Calculated properties

V at the Σ9 (114)[1-10] symmetric tilt grain boundary in bcc Mo, substituting for Mo 1.9 Å from the boundary plane, one solute atom per 0.84 nm² by r²SCAN (remark: this method missed its lab check) -> segregation energy from substitutional solution in bulk molybdenum (negative when the solute is bound) 0.18 eV
Ar at the coincidence interface of Mo(110) with Al-terminated α-Al2O3(0001), substituting on the most compressed Mo site, one solute atom per 0.77 nm², matched at 11:4 surface cells, rotated by 7.1°, Al2O3 strained by 2.4% and -3.9% by r²SCAN (remark: not checked against measurements; an idealized interface, with no sites tried inside the Al2O3; the cell's two interfaces act on each other across the thin layer; a lower, rearranged form isn't counted) -> segregation energy from substitutional solution in bulk molybdenum (negative when the solute is bound) -2.61 eV